Computed values

formula & case & functional & remark & result \\
\hline
a-InGaZnO$_4$ (cooling rate 3 K/ps) & O atom (bonded to 1 In and 2 Ga; to 1 In, 2 Ga and 1 Zn without the defect; 3.37 Å from the defect) at interstitial H (charge -1; as H on metal; nearest metals Zn at 1.7 Å, In at 1.8 Å, In at 2.8 Å, Ga at 3.3 Å and Zn at 3.5 Å) & r2SCAN & not checked against measurements; a learned potential made the glass; usually not the lowest form at this charge; without the cell's charged background, about 0.2 eV higher per unit of positive charge; with the core hole its sign may differ & initial-state O 1s core-level binding energy shift relative to the O average in the defect-free film 0.52 eV; O 1s binding energy shift without final-state effects, relative to the same atom in the absence of the defect 0.17 eV \\
methylated amorphous SiO2 (a model of SiOCH), with 2.8 Si-CH3 and 1.4 OH per nm² & reaction O-H* + Ru(EtCp)(NC4H4) → O-Ru(EtCp)* + pyrrole (Ru(EtCp)(NC4H4) = (ethylcyclopentadienyl)(pyrrolyl)ruthenium) at a full inhibitor layer of (dimethylamino)trimethylsilane (bound by SiMe3(NMe2) + H* → SiC3H9* + C2H7N; 0.7 per nm²), 1.45 nm² cell & ωB97M-V//r²SCAN+rVV10 & not checked against measurements; from a constrained structure, not a true saddle; one patch of a glass that a learned potential made; the slab may have a lower form; the true top may be higher & TS energy relative to separated reactants 0.34 eV; activation energy E$_a$ referenced to the adsorbed state 1.13 eV; TS energy on the inhibited surface relative to that on the uninhibited surface, each at its best site 0.07 eV \\